Calculated properties

C8H8ClNO6 [No. 2], under 2 GPa by HSEsol => theoretical direct gap E_g,dir 3.908 eV
Ta2NiCl12 [No. 2], uniaxial ε_[100] = -3.6%, ε_⊥ = 0 by r2SCAN+rVV10 (remark: doubtful) => orientationally averaged effective hole mass (harmonic average) 3.591 m₀
KNaZnCdBiSb [P3m1] by DFT (LDA) => average DOS within approximately ±0.2 eV of the Fermi level 0.099 states/eV per atom
Sr2AlTaO6 [P4/mmm], P4/mmm order with 33% unlike pairs by PET-OMat-S (machine-learned potential) => ΔE vs. Fm-3m order 50.28 meV atom⁻¹
PbSnMn [No. 46] by DFT-PBEsol => average DOS within approximately ±0.2 eV of the Fermi level 0.640 states/eV per atom, degree of spin polarisation around E_F -9.11 %, maximum spin magnetic moment on a single atom 2.727 μB
Co4NbTi2Ge4 [No. 71], (010) biaxial strain, ε = -0.75% by DFT (LDA) => average DOS within approximately ±0.4 eV of the Fermi level 0.765 states/eV per atom
Nb2Mg3Se8 [No. 12] by DFT-PBEsol (remark: doubtful) => average electron effective mass 1.42 m₀
C6H4S4 [P21/c], at 1.5 GPa by PBEsol+D3(BJ) => orientationally averaged effective hole mass (harmonic average) 1.752 m₀
C6H22Br4N2Sn [No. 2], under 3 GPa by HSE06+D3(BJ) => average electron effective mass 0.98 m₀
I2Br [No. 5] by r2SCAN+D3(BJ) => shortest I nearest-neighbour distance 2.713 Å, distance from I to its farthest first-shell neighbor 2.883 Å
CuPbSeF [No. 129] by PET-MAD-S 1.6 (machine-learned potential) => atomic volume 18 Å³ per atom
ZrHfN2 [No. 187], starting from the P3m1 structure by revTPSS => average DOS within approximately ±0.2 eV of the Fermi level 0.269 states/eV per atom, relative energy E_rel (reference: P-6m2 structure) 0.00 meV atom⁻¹